{"compound": "Ce₂Ni₂Sn (001)", "space_group": "Immm, #71", "system": "7.7 Å thick layer", "method": "PBEsol+SOC", "workfunction [eV]": 2.37}